First-principles data

When unstrained WS2 (3R, R3m) is measured, the electronic permittivity is 6.8 (along c, 77 K, derived from reflectance at 0.83 um, liquid-nitrogen temperature). At the PBE+D3(BJ) level, the tungsten sulfide WS2 (P63/mmc) (+3% biaxial strain parallel to (0001)) shows a lowest Γ-point phonon frequency excluding acoustic modes (imaginary reported as negative) of 27.26 cm⁻¹ and an average high-frequency dielectric constant of 12.05.
According to SevenNet-l3i5 (machine-learned potential), Sc2GaAlO6 (P-6m2) has a lowest Γ-point phonon frequency excluding acoustic modes (imaginary reported as negative) of 120.9 cm⁻¹.
According to AM05, AlIn2N2Sb (Imm2) has a lowest Γ-point phonon frequency excluding acoustic modes (imaginary reported as negative) of 64.64 cm⁻¹.
According to SevenNet-l3i5 (machine-learned potential), ZrGe2S2O4 (P1) has a lowest Γ-point phonon frequency excluding acoustic modes (imaginary reported as negative) of 74.84 cm⁻¹.